formula, space group, case, method, remark, result
"a-SiO2 (normal density, bond-switching model)", -, "one Cl2 molecule, at one cell's bottleneck, in a ring of 8 Si and 8 O atoms, centred 2.41 Å from the nearest atom of the undisturbed glass, closest contact Cl to O 2.65 Å", PBE0-D3(BJ) on r²SCAN+rVV10 geometries, not checked against measurements; the glass is a bond-switching model, "barrier to permeation (highest point of the easiest path through the glass, relative to the free gas) 1.66 eV; barrier to diffusion (highest point of the easiest path through the glass, relative to the lowest site) 1.84 eV"
"hydroxylated monoclinic HfO2(001), with 7.6 bridging OH per nm²", -, "band of the bend of OH bonded to two Hf and Mo (the lower in wavenumber of 2 such; one mode per cell) at the reacting site after the step O-H* + MoO2Cl2 → O-MoO2Cl* + HCl, 1.1 nm² cell", rev-vdW-DF2, "not checked against measurements; the product may have lower forms; less sure, as it couples to atoms that were held", "infrared intensity (per cell, field normal to the surface) 11 km/mol"
β-Si3N4 (10-10) facet functionalized with NH2 at 4.5/nm² and NH at 4.5/nm², -, "C atom (in C5H7O2, which has no bond to the surface; bonded to H and 2 C) of reacted acetylacetone (enol) (split into C5H7O2 (with no bond to the surface) and H (on N)), surface coverage 0.76 nm⁻²", r²SCAN ΔSCF on r²SCAN+rVV10 geometries, not checked against measurements; other products may be lower, core-level C 1s binding-energy shift (relative to C bonded to H and 2 C in gaseous Hacac) -2.06 eV; initial-state part of the C 1s shift (relative to C bonded to H and 2 C in gaseous Hacac) -0.85 eV; final-state (screening) part of the C 1s shift (relative to C bonded to H and 2 C in gaseous Hacac) -1.21 eV
zinc-blende InAs, F-43m, "Bi on As's site, neutral", r²SCAN + T-matrix, not checked against measurements; the host's gap nearly or wholly closes in this functional, "lowest resonant phonon-scattering frequency (sharp or broad, from the scattering phase shifts) 1.2 THz"
"initially bare Rh(111), after adsorbing 16.1 Cl per nm²", -, 0.75 nm² cell, RPBE//r²SCAN+rVV10, "a rebuilt layer, which a real surface needn't reach; r2SCAN+rVV10 missed its lab check on level shifts; r2SCAN+rVV10's magnetism here may be an artefact", work function 6.83 eV; change in work function from the unmodified surface 1.84 eV
reaction 1/2 [NiCl2]2(g) → Ni(s) + Cl2(g), -, -, optB88-vdW//rev-vdW-DF2, "this method missed its lab check, putting depositions too far uphill", electronic reaction energy 0.93 eV; reaction free energy with each gas at 1 bar (200 °C) 0.80 eV; reaction free energy with each gas at 1 bar (300 °C) 0.78 eV; reaction free energy with each gas at 1 bar (400 °C) 0.75 eV
HfZrO4, Pc, "C on O's site next to Sr on Hf's site, polar orthorhombic phase, Hf and Zr in alternate (001) planes, charge -1, spin 1/2, on the O site with 2 Hf and 1 Zr at a mean 2.11 Å, about C1 symmetry, nucleus: O with 2 Zr at 2.05 to 2.18 Å and 1 Hf at 2.12 Å, 2.83 Å from the atom with the most spin", hybrid DFT (HSE06), -, principal ¹⁷O hyperfine value (smallest in size) -9.16 MHz; principal ¹⁷O hyperfine value (middle in size) -9.33 MHz; principal ¹⁷O hyperfine value (largest in size) -20.2 MHz; core-polarization part of the isotropic ¹⁷O hyperfine coupling 2.66 MHz
AlI3 adsorbed on the Al/Cu-terminated (101) surface of θ-CuAl2, -, -, optB88-vdW//rev-vdW-DF2, the same calculation in rev-vdW-DF2 missed its lab check, "adsorption energy (negative if bound) -1.97 eV; formation energy (against Al(s), HI(g) and H2(g)) -4.93 eV"
amorphous gallium-zinc oxide (1:2 Ga:Zn), -, "O atom (bonded to 4 Zn; 3.17 Å from the defect) at interstitial H (charge -1; as a hydroxyl; nearest metals Zn at 2.5 Å, Ga at 2.5 Å, Zn at 2.6 Å, Zn at 2.7 Å and Zn at 3.0 Å)", HSE06 on r²SCAN geometries, "such values missed their lab check; a learned potential made the glass; metals trap two of the electrons, and in HSE06 such forms are almost never as stable as charge +1; includes a lasting rearrangement of the glass", quadrupole coupling C_Q of ¹⁷O 1.91 MHz
amorphous In-Ga-Zn oxide (In:Ga:Zn = 1:4:1), -, "O atom (bonded to 3 In and 1 Ga; 2.94 Å from the defect) at interstitial H (charge -1; as a hydroxyl; nearest metals Ga at 2.5 Å, Zn at 2.7 Å, In at 2.7 Å, Ga at 3.0 Å and In at 3.0 Å)", DFT (r2SCAN), "not checked against measurements; a learned potential made the glass; it may ionize in a larger cell; metals trap two of the electrons, and in HSE06 such forms are almost never as stable as charge +1; includes a lasting rearrangement of the glass; without the cell's charged background, about 0.2 eV higher per unit of positive charge; with the core hole its sign may differ", initial-state O 1s binding-energy shift (relative to its element's mean in the defect-free film) -0.09 eV; initial-state O 1s binding-energy shift (relative to the same atom without the defect) -0.26 eV
an adatom of Ni on free-standing monolayer PdS2 (pentagonal), -, -, hybrid DFT (HSE06), "such sites, shapes and spins missed their lab check", "Bader charge of the Ni atom (charge 0) 0.74 e; net spin moment (charge -1) 1 μB; distance from the Ni atom to its nearest neighbour, S (charge -1) 2.09 Å; Bader charge of the Ni atom (charge -1) 0.50 e"
amorphous indium-zinc oxide (5:1 In:Zn), -, "In atom (bonded to 5 O; 2.89 Å from the defect) at interstitial H (charge -1; as H on metal; nearest metals In at 1.9 Å, In at 2.0 Å, Zn at 2.7 Å, In at 2.9 Å and In at 3.5 Å)", LAK on r²SCAN geometries, "such values missed their lab check, which had only other elements; a learned potential made the glass; usually not the lowest form at this charge; includes a lasting rearrangement of the glass", quadrupole coupling C_Q of ¹¹⁵In 271 MHz
isolated slab with 5 metal-atom layers built from bulk ferroelectric Pca21 ZrO2 in the (111) orientation, -, "polar c axis, 4 O adsorbed as peroxide per 46 Å² cell on each surface", r²SCAN+rVV10, not checked against measurements, mean bond length of peroxide O bound to 1 cation (at the polarization's positive face) 2.03 Å; mean Bader charge of peroxide O bound to 1 cation (at the polarization's positive face) -0.53 e
wurtzite BeO, #186, Ca_{Be}, DFT (r2SCAN), "may be far off, from a poor partition", Bader charge of the Ca atom (defect charge 0) 1.48 e; Bader charge of the Ca atom (defect charge -2) 1.36 e
bare Ru(0001), -, "gain peak (mostly the antisymmetric C-H stretch of CH3 bonded to C) in the infrared difference spectrum (after less before, reacting groups only, field normal to the surface, 20 cm-1 line width) of the step ZnEt* → Zn* + Et* (earlier: ZnEt2 dissociates at its bond to Et), 1.0 nm² cell", r²SCAN+rVV10, not checked against measurements; the product may have lower forms, "infrared intensity gained (per cell, as that of one line of the same height) 4.8 km/mol"
elementary step NH* → H* + N* on NH/Mo(321) (14.4 NH nm⁻² preadsorbed), -, slab area 1.11 × 10⁻¹⁴ cm² per cell, optB88-vdW//rev-vdW-DF2, "the same calculation in rev-vdW-DF2 missed its lab check on clean surfaces' barriers; the layer rearranges into a higher form than its reference, and a lower one may exist; the search may have missed a lower arrangement of the layer", "activation barrier from the adsorbed reactant 0.93 eV; reverse activation barrier from the separately adsorbed products 1.45 eV; energy of the transition state less that on the clean surface, both relative to the gas 0.81 eV"
amorphous gallium-zinc oxide (2:1 Ga:Zn), -, "Ga atom (with a share of the trapped electrons; neighbours O at 1.88, 1.89 and 1.93 Å; nearest metal Ga at 2.56 Å; 1.65 Å from the defect) at an O vacancy (charge 0; the missing O was bonded to 2 Ga and 1 Zn; nearest metals Ga at 1.4 Å, Ga at 1.6 Å, Zn at 2.4 Å, Ga at 3.1 Å and Ga at 3.3 Å)", DFT (r2SCAN), such values missed their lab check; a learned potential made the glass, quadrupole coupling C_Q of ⁷¹Ga 13.2 MHz; field-gradient asymmetry η 0.53
the reaction Al(CH3CH(CH2)CH3)3F* → Al(CH3CH(CH2)CH3)2F* + CH3CH(CH2)CH3* on Al/Ir-terminated IrAl(110), -, -, harmonic transition-state theory on r²SCAN+rVV10//rev-vdW-DF2, the same calculation in rev-vdW-DF2 missed its lab check on barriers; a bond is so stretched that an adsorbate may be little more than its pieces; the path may not begin at the reactant's pose; DFT didn't follow the whole path, "log10 of the forward rate constant in s⁻¹ (200 °C) 6.3; log10 of the forward rate constant in s⁻¹ (300 °C) 7.3; log10 of the forward rate constant in s⁻¹ (400 °C) 8.1; log10 of the backward rate constant in s⁻¹ (300 °C, per site at unit coverages) -4.7"
"an SnS-type monolayer of SnGeS2 (Ge and S above, Sn and S below)", -, uniform polarization reversal at fixed lattice, DFT (r2SCAN), not checked against measurements, switching barrier 545.73 meV per 4-atom cell
"monolayer MoS2, after adsorbing 2.9 H per nm²", -, "reaction 1/2 H2(g) → H(surface), 1.40 nm² cell", r²SCAN+rVV10, "not checked against measurements; a rebuilt layer, which a real surface needn't reach", mean reaction energy (from zero up to this coverage) 1.09 eV; mean reaction energy (from 1.4 per nm² up to this coverage) 0.88 eV
amorphous In-Ga-Zn oxide (In:Ga:Zn = 2:1:2), -, "H atom (neighbours Ga at 1.59 Å (which has 3 O), Zn at 1.76 Å (3 O); nearest O at 2.61 and 2.67 Å) at an O vacancy with one H 3.3 Å away (charge 0; as H on metal; the missing O was bonded to 1 In, 1 Ga and 1 Zn; the metals nearest to the vacant site are In at 1.7 Å, Zn at 2.1 Å, In at 2.2 Å, Ga at 3.4 Å and In at 3.5 Å)", LAK on r²SCAN geometries, not checked against measurements; a learned potential made the glass; this form is never the stable one in HSE06, isotropic ¹H hyperfine coupling 1.1 MHz; principal ¹H hyperfine value (smallest in size) 0.0 MHz; principal ¹H hyperfine value (middle in size) 0.2 MHz; principal ¹H hyperfine value (largest in size) 3.2 MHz
bare Pt(111), -, "C atom (in C2H6N; bonded to 3 H and N; one of 2 alike) of the adsorbed product of the step Hf(NMe2)4 → Hf(NMe2)3* + NMe2*, coverage 0.94 per nm²", r²SCAN ΔSCF on r²SCAN+rVV10 geometries, not checked against measurements; the program warned about the relaxation's electronic state; the product may have lower forms, "core-level C 1s binding-energy shift (relative to C bonded to 3 H and N in gaseous Hf(NMe2)4, a mean over 8 such atoms, after adding the adsorbate-free surface's work function) -0.28 eV; initial-state part of the C 1s shift (relative to C bonded to 3 H and N in gaseous Hf(NMe2)4, a mean over 8 such atoms, after adding the adsorbate-free surface's work function) 2.11 eV; final-state (screening) part of the C 1s shift (relative to C bonded to 3 H and N in gaseous Hf(NMe2)4, a mean over 8 such atoms, after adding the adsorbate-free surface's work function) -2.39 eV"
Si-Si bond cleavage in SiH(OSiH3)2-SiH3 (a cluster model of the native oxide on silicon) by NH2O⁻ in aqueous solution, -, "1 M etchant, 3 more waters treated explicitly, associative channel", LC-ωPBE-D3(BJ)/SMD//B3LYP-D4, "this method missed its lab check; in ωB97M-V/SMD it lies below a neighboring minimum, so is no barrier from that side", "Gibbs energy of the first transition state relative to the separated reactants (Si-O forms and H transfer, 25 °C) 27.5 kJ/mol"
ZnSe (zinc selenide), -, "In_{Zn}–H_{i} complex, charge state 0", DFT (r2SCAN), -, Bader charge of Se (mean over 3 atoms 5.3 Å from the defect's centre) -0.80 e
the reactant complex of the gas-phase ligand exchange ScBr3 + In(CH3)3 → Sc(CH3)Br2 + In(CH3)2Br, -, singlet, PBE0-D3(BJ)//ωB97X-D3(BJ), not checked against measurements, enthalpy at 298 K relative to the separated reactants -91.7 kJ/mol
(000-1) face of 4H-SiC with one hydrogen atom bonded to every surface carbon atom, -, "etch step H2O2(g) → H2O (near the surface, with no covalent bond to it) + O (on the site's neighbour Si and a further C), with the surface's Si-C parted (the first reaction of H2O2 near the C-Si back bond of (*Si)3CH), simulation box with 0.98 nm² in-plane area", transition-state theory on RPBE//r²SCAN+rVV10, r2SCAN+rVV10 missed its lab check on barriers; a structure isn't fully relaxed; another bond may react more easily; on the hexagonally stacked one of this polytype's two terraces, "log10 of the rate of crossing the barrier in s⁻¹ (from the gas at 1 Torr, per free site, 25 °C) -29.3; log10 of the rate of crossing the barrier in s⁻¹ (from the gas at 1 Torr, per free site, 250 °C) -15.7; log10 of the rate of crossing the barrier in s⁻¹ (from the gas at 1 Torr, per free site, 600 °C) -8.1"
β-Ga2O3, C2/m, "Zr on Ga's site next to a vacancy of Ga, on the Ga site with 4 O neighbours at a mean 1.84 Å and the Ga site with 4 O neighbours at a mean 1.84 Å, net spin 2 μB at charge +2 and 1 μB at charge +1", DFT (r2SCAN), the same atoms are lower as another defect; one charge is never the lowest (negative U); the spin is unsure; the pair isn't bound at some charges; one vibration describes it poorly; from an extrapolated curve; such values missed their lab check, "Huang Rhys factor (charge +2, from the geometry of charge +1) 56"
rutile SnO2, P42/mnm, "N on O's site next to N on O's site, charge +1, spin 1/2, about C1 symmetry, nucleus: Sn with 5 O at 2.05 to 2.07 Å and 1 N at 2.23 Å, 3.24 Å from the atom with the most spin", PBEsol on HSE06 geometries, this charge is never the stable one, net spin on the atom (in its Voronoi cell) 0.031 electrons
amorphous-phase HfAl2O5, -, "reaction Al-O + HCl → Al-Cl + H-O of one molecule with one Al-O bond, single site chosen for a low-energy TS and product: bond length 1.8 Å, Al under attack bound to 4 O, departing O bound to 3 Al with angles of 120° and 131° to that bond", PBE0-D3(BJ) on r²SCAN+rVV10 geometries, the same calculation in r2SCAN+rVV10 missed its lab check on reaction energies; a learned potential made the glass; other bonds change too; the search is unsure in glasses with a metal; the molecule falls apart with no barrier; includes a lasting rearrangement of the glass, "reaction energy (from the free gas and the empty glass, negative if favourable) -0.59 eV"
the aqueous cleavage of the Si-O bond of Si(OSiH3)2(OH)-OH (a cluster model of SiO2) by H2F3⁻, -, "3 further explicit waters, etchant at 1 mol/L, associative path", ωB97M-V/C-PCM//B3LYP-D4, this method missed its lab check, "Gibbs energy of the reactant complex relative to the separated reactants (25 °C) 16.2 kJ/mol; Gibbs energy of the first transition state relative to the separated reactants (Si-F forms and H transfer, 25 °C) 49.1 kJ/mol; Gibbs energy of the intermediate relative to the separated reactants (adduct, 25 °C) 27.3 kJ/mol; Gibbs energy of the second transition state relative to the separated reactants (Si-O breaks, 25 °C) 32.8 kJ/mol; Gibbs energy of the product complex relative to the separated reactants (25 °C) 15.2 kJ/mol"
reactant complex of the gas-phase reaction Mo(cyclo[CH2CHCHCHCHCHCH])(CO)2 + Si(OH)(NH2)3 → MoH(cyclo[CH2CHCHCHCHCHCH])(OSi(NH2)3)(CO)2, -, singlet; second reactant: a molecular model of a silanol on nitride; surface modeled: silicon nitride, PW6B95-D3(BJ)//ωB97X-D3(BJ), not checked against measurements, enthalpy at 298 K relative to the separated reactants -130.2 kJ/mol
Cu, #225, "Ta_Cu–P_Cu defect pair, supercell of 108 sites, pair distance 4.46 Å, ideal sites 4.37 Å apart, 2 shared host neighbours", DFT (r2SCAN), this method missed its lab check on indium's pairs in Cu and Ag, binding energy (positive if they attract) 0.033 eV